Calculated properties

At the r²SCAN level, Cd3SnSeTe3 (space group R3m) shows a me* of 0.15 mₑ.